Simulation summary

compound & case & method & ⁶⁹Ga quadrupolar coupling constant C_Q [MHz] & net unpaired spin inside the atomic Voronoi polyhedron [electrons] \\
\hline
GaN & defect pair of substitutional Mn on the Ga site and substitutional In on the Ga site, charge +1, spin 3/2, about C1 symmetry, nucleus: Ga with 4 N at 1.93 to 2.01 Å, 3.18 Å from the atom with the most spin & r2SCAN on HSE06 geometries & 16.8 & 0.008 \\
β-Ga₂O₃ & defect pair of substitutional Ca on the Ga site and substitutional Al on the Ga site, charge 0, spin 1/2, on the Ga site with 6 O at a mean 2.00 Å and the Ga site with 6 O at a mean 2.00 Å, about C1 symmetry, nucleus: Ga with 4 O at 1.79 to 1.88 Å, 3.37 Å from the atom with the most spin & DD-PBE0 on HSE06 geometries & 23.4 & -0.002 \\